Computed values

V_O near the a-HfO2/a-SiO2 interface, model 2, 1.2 Å into the amorphous SiO2 from interface 1, total charge 0, reaction: Si-Si + HF → Si-F + H-Si by r2SCAN+rVV10 (remark: one path at one site in one model; an end point may not be fully relaxed; may include a change elsewhere in the stack; the products have a lower arrangement; not checked against measurements) → EFS relative to neutral site + HF(g) -0.98 eV
regular Si-O bond near the interface of amorphous SiO2 on β-Ga2O3(-201), 1.7 Å into the amorphous SiO2 from interface 1, total charge 0, reaction: Si-O + HF → Si-F + H-O by r2SCAN+rVV10 (remark: one path at one site in one model; the bonds that change differ from those named; an end point may not be fully relaxed; not checked against measurements) → EFS relative to neutral site + HF(g) -1.30 eV